Computed values

Q: What does HSE06 on r2SCAN geometries give for a Zn atom (neighbours O at 1.89, 1.95 and 2.00 Å; H at 1.67 Å; nearest metal Zn at 3.01 Å; 1.67 Å from the defect) at an O vacancy holding one H (charge 0; as H on metal; the missing O was bonded to 1 In, 2 Ga and 1 Zn; nearest metals Ga at 1.7 Å, Ga at 1.9 Å, Zn at 1.9 Å, In at 2.6 Å and Ga at 3.2 Å) in amorphous In-Ga-Zn oxide (In:Ga:Zn = 1:3:6) (remark: a learned potential made the glass; this form is never the stable one in HSE06)?
A: The local s spin magnetization inside the PAW sphere is 0.008 electrons, the p-electron spin moment of the atom within its PAW sphere is 0.013 electrons and the d spin density integrated over the atom's PAW sphere is 0.012 electrons.